DFT results

VMo (Fd-3m), neutral V vacancy, 32-atom cell / OFR2 / DOS within ~0.4 eV of E<sub>F</sub>: 0.946 states/eV per atom
orthorhombic InAuPt<sub>2</sub>La<sub>3</sub>Mg<sub>2</sub> (Amm2), neutral interstitial lanthanum (La<sub>i</sub>), 36-atom supercell / r²SCAN+SOC / DOS within ~0.4 eV of E<sub>F</sub>: 0.608 states/eV per atom
monoclinic Ir<sub>4</sub>RuMn (P2/m) / r2SCAN / DOS within ~0.4 eV of E<sub>F</sub>: 0.798 states/eV per atom / spin polarisation near the Fermi level: 17.99 % / maximum site-projected spin moment: 3.254 μ_B
monoclinic BiSc<sub>4</sub>Te<sub>2</sub>Se (P2/m), neutral tellurium vacancy (V<sub>Te</sub>) (site 1 of 2), 32-atom supercell / HSE06 / DOS within ~0.4 eV of E<sub>F</sub>: 0.455 states/eV per atom